ordered Hf₀.₅Zr₀.₅SSe, Bi-for-Se substitution (site 1 of 4) in a sheet, 1 in 12 | r2SCAN meta-GGA | lattice parameter a: 3.705 Å | cell length b: 12.97 Å | distance between the outermost atomic planes: 3.706 Å | ⟨dNN⟩ (dopant site, 3-fold coordination): 3.087 Å | relative change in area per atom: -0.375 %
tetragonal BaTeS₂ in P4mm | r2SCAN meta-GGA | lattice parameter a: 5.190 Å | lattice parameter c: 4.234 Å | density ρ: 4.790 g/cm3 | mean NN distance: 2.821 Å | average distance from S to its 2 nearest neighbors: 2.656 Å
hexagonal ZnTe in P6₄22, Hg-for-Zn substitution, 16.7% Hg | HSE06 hybrid DFT | lattice parameter a: 4.342 Å | lattice parameter c: 9.923 Å | ⟨dNN⟩ (dopant site, 4-fold coordination): 2.993 Å | per-atom volume change ΔV/V0: 3.833 %
rhombohedral In₇P₆Sb in R3m | r2SCAN meta-GGA | lattice parameter a: 4.238 Å | lattice parameter c: 72.92 Å
cubic ReSrF₆ in Fm-3m | HSE06 hybrid DFT | lattice parameter a: 8.734 Å | density ρ: 3.866 g/cm3 | mean NN distance: 2.010 Å | separation of the closest pair of atoms: 1.953 Å
trigonal ordered HfS₁.₅Se₀.₅ in P-3m1 | HSE06+D3 | lattice parameter a: 7.288 Å | lattice parameter c: 6.137 Å | density ρ: 6.260 g/cm3 | mean NN distance: 2.554 Å | average layer spacing d_avg: 6.137 Å
tetragonal ZnIr₃V₂ in P4/mmm | r2SCAN meta-GGA | lattice parameter a: 2.794 Å | lattice parameter c: 10.50 Å
tetragonal V₃B₂ in P4/mbm, Cu-for-vanadium substitution (6-fold site), 8.33% Cu | r2SCAN meta-GGA | lattice parameter a: 5.694 Å | lattice parameter c: 3.020 Å | ⟨dNN⟩ (dopant site, 6-fold coordination): 2.291 Å | per-atom volume change ΔV/V0: 0.172 %
tetragonal ordered In₀.₅Ga₀.₅S in I4/mcm, Cd-for-Ga substitution, 1 in 8 | r2SCAN meta-GGA | lattice parameter a: 7.800 Å | lattice parameter c: 6.006 Å | ⟨dNN⟩ (dopant site, 4-fold coordination): 2.516 Å | per-atom volume change ΔV/V0: -0.663 %
rhombohedral NbTaTi₂C₃ in R3m | r2SCAN meta-GGA | lattice parameter a: 3.119 Å | lattice parameter c: 29.74 Å
Mo2GaC in R3m, N substituting for C, 1 in 7 | r2SCAN meta-GGA | lattice parameter a: 3.012 Å | lattice parameter c: 20.02 Å | ⟨dNN⟩ (dopant site, 6-fold coordination): 2.118 Å | per-atom volume change ΔV/V0: -0.281 %
tetragonal TiS₂ in I4₁/amd, Zr-for-Ti substitution, 1 in 8 | r2SCAN meta-GGA | lattice parameter a: 7.009 Å | lattice parameter c: 9.865 Å | ⟨dNN⟩ (dopant site, 6-fold coordination): 2.546 Å | per-atom volume change ΔV/V0: 2.618 %